H-covered Si(001)-2×1, band of the Si-H stretch of SiH bonded to three Si (one mode per cell) at the reacting site before the step H* + H* → H2(g) (at neighbouring atoms of two dimers in one row (Si-H and Sn-H)), 2.4 nm² cell by rev-vdW-DF2 (remark: not checked against measurements) -> I_IR per cell (E ⊥ surface) 13 km/mol
α-cristobalite SiO2(101) with a single-silanol density of 4.9 nm⁻², band of the umbrella of CH3 bonded to N (4 modes per cell) at the reacting site after the step O-SiMe3* + SiH(NMe2)3 → O-SiH(NMe2)2* + SiMe3(NMe2) (earlier: SiMe3(NMe2) binds at O-H and loses NMe2 as HNMe2), lateral cell size 1.6 nm² by PBEsol (remark: not checked against measurements; the product may have lower forms) -> I_IR per cell (E ⊥ surface) 1.4 km/mol
β-Si3N4(0001) with surface densities of 6.0 nm⁻² for NH2 and 6.0 nm⁻² for NH, band of the Mo-N stretch of N bonded to Mo and Si (mixed with the Si-N stretch of N bonded to Mo and Si; twist of NH2 bonded to two Si; one mode per cell) at the reacting site before the step N-MoCl4* + NH3 → N-MoCl3(NH2)* + HCl (earlier: MoCl5 binds at N-H and loses Cl as HCl; one surface proton had also moved), lateral cell size 1.5 nm² by PBEsol (remark: not checked against measurements) -> I_IR per cell (E ⊥ surface) 130 km/mol
OH-terminated amorphous InGaZnO4 (6.9 OH nm⁻²), band of the wag of SiH2 bonded to N and O (one mode per cell) at the reacting site before the step O-SiH2(NHtBu)* + H2O → O-SiH2(OH)* + tBuNH2 (earlier: SiH2(NHtBu)2 binds at O-H and loses NHtBu as tBuNH2), lateral cell size 1.2 nm² by r2SCAN+rVV10 (remark: not checked against measurements; one small patch, and a learned potential made the glass) -> I_IR per cell (E ⊥ surface) 1.4 km/mol